Simulation summary

compound	space group	system	functional	energy relative to the unstrained structure [meV per atom]	direction-averaged in-plane stress σ_ip (positive for tension) [GPa]
tetragonal GaAlSb₂	P4̄m2, #115	+1.2% biaxial strain in the (001) plane	PET-OMAD-S (machine-learned potential)	1.832	0.842
wurtzite zinc telluride	P6₃mc, #186	-3.6% biaxial strain in the (0001) plane	DFT-PBEsol	26.33	-4.286